DFT results

DFT (LDA) predicts that Ni$_{5}$Co$_{2}$Sn in I4/mmm has a density of states within about 0.2 eV of the Fermi energy of 1.070 states/eV per atom, a spin polarization near the Fermi level of -52.62 % and a largest single-site spin moment (m$_{max}$) of 1.550 Bohr magnetons.
r2SCAN+D3(BJ) gives C$_{8}$H$_{28}$F$_{6}$N$_{2}$O$_{4}$V$_{2}$ in P$\bar{1}$ (at 2 GPa) a calculated band gap of 2.14 eV.
LAK predicts that Mg$_{4}$Pd$_{3}$Au in R$\bar{3}$m (remark: doubtful: it includes the strain energy of another functional's geometry) has an enthalpy of formation of -0.61 eV atom⁻¹.
DFT-PBEsol gives NbFeGa$_{5}$ in P4/mmm a V/N of 15.0 Å^3/atom.
DFT-PBEsol predicts that Cd5Be3S7Te in Cm (-1% uniaxial strain along [010]) has a V/N of 21.1 Å^3/atom.
DFT-HSE06 predicts that In$_{4}$SiS$_{4}$ in Cc has a calculated band gap of 0.88 eV.
GW (G₀W₀@r2SCAN) gives ScZn3AlO6 in R3m (at 3 GPa) a calculated E$_{g}$^dir of 4.223 eV.
r2SCAN+SOC predicts that RhPt$_{8}$ in I4/mmm has a density of states within about 0.2 eV of the Fermi energy of 1.654 states/eV per atom.
SCAN gives KLaHf2O6 in Amm2 a m$_{e}$* of 0.62 m0.
DFT-PBEsol predicts that YLuZn2P2O2 in P2/m has a calculated band gap of 0.98 eV.
r2SCAN+rVV10 predicts that Sr$_{2}$ZrSnO$_{6}$ in Fm$\bar{3}$m (remark: doubtful) has a directional harmonic mean hole mass ⟨1/m$_{h}$*⟩⁻¹ of 1.218 m0.
DFT-PBEsol predicts that Ba$_{2}$La$_{2}$ZnW$_{2}$O$_{12}$ in R$\bar{3}$ has a directional harmonic mean hole mass ⟨1/m$_{h}$*⟩⁻¹ of 2.860 m0.
DFT-HSE06 predicts that ordered MgPt$_{5}$As$_{1.5}$P$_{0.5}$ in C2 (remark: doubtful: it relaxed to a cell whose proportions differ from the given one's by over 8%) has a density of states within about 0.4 eV of the Fermi energy of 0.363 states/eV per atom.
DFT-HSE06 predicts that ordered Ba$_{0.5}$Sr$_{0.5}$AlF$_{5}$ in C2 (on the lattice of BaSrGa2F10) has a calculated E$_{g}$^dir of 8.700 eV.
r2SCAN+D3(BJ) predicts that CH$_{5}$NS$_{2}$ in Pc (at 4 GPa) has a V/N of 10.6 Å^3/atom.
DFT-PBEsol gives Ba2Cu2PAs in P-6m2 (-1.5% biaxial strain in the (10-10) plane) a V/N of 22.9 Å^3/atom.